First-principles data

With DFT (r2SCAN), we obtain for an O atom (bonded to 3 In and 1 Zn at 1.95 to 2.21 Å) in amorphous InGaZnO₄ quenched at 3 K/ps (no defects, quench #5) (remark: such values missed their lab check; a learned potential made the glass) a ¹⁷O QCC (C_Q) of -1.84 MHz and an EFG asymmetry parameter η of 0.56.